Computed values

- SnSiO4 (space group P2): MACE-MPA-0 (machine-learned potential) G_VRH 19.13 GPa, Hill Young's modulus E_H 48.49 GPa
- PtS2, nanosheet: PBEsol ionization potential 6.35 eV
- HfRuCoNi (space group F-43m, #216): LDA (VWN) total magnetic moment per atom 0.64 μB per atom
- InAlPAs (space group P3m1, #156), (0001)-plane biaxial strain: -0.5%: GFN1-xTB (tight binding) (remark: without LO-TO splitting) ω_max(Γ) 412 cm⁻¹